Computed values

## free-standing (011) slab of nonpolar orthorhombic (Pbcn) HfO2 with 3 cation layers, Miller indices referred to a 4.9 × 5.7 × 5.2 Å cell, clean surface
r2SCAN+rVV10 results
remark: not checked against measurements; it may have no barrier to the lower form; only metastable
layer-averaged bond length for cation layer 1 (layer 1 at the face with the higher vacuum level): 1.994 Å
layer-averaged bond length for cation layer 2 (layer 1 at the face with the higher vacuum level): 2.067 Å
layer-averaged bond length for cation layer 3 (layer 1 at the face with the higher vacuum level): 1.994 Å